DFT results

| Crystal | Space group | System | Method | Calculated Eg [eV] |
|---|---|---|---|---|
| Na2AgTlF6 | R3 | -3% biaxial strain in the (11-20) plane, other dimensions held | LDA | 0.9 |